DFT results

With GGA-PBEsol, we obtain for NbTi3Si3Ge (space group Pm) a smallest first-neighbour distance of niobium of 2.582 angstrom and a longest Nb–neighbour distance in the first coordination sphere of 2.968 angstrom.
Calculations on tantalum niobium oxide (TaNbO₅) (space group P2₁/m) with GGA-PBE yield a smallest first-neighbour distance of niobium of 1.793 angstrom and a longest Nb–neighbour distance in the first coordination sphere of 2.224 angstrom.
Calculations on niobium titanium oxide (NbTi₃O₈) (space group C2/m) with GGA-PBE yield a smallest first-neighbour distance of niobium of 1.999 angstrom and a longest Nb–neighbour distance in the first coordination sphere of 2.021 angstrom.
With GGA-PBEsol, we obtain for monoclinic Nb6C5 (space group C2/m) a smallest first-neighbour distance of niobium of 2.104 angstrom and a longest Nb–neighbour distance in the first coordination sphere of 2.255 angstrom.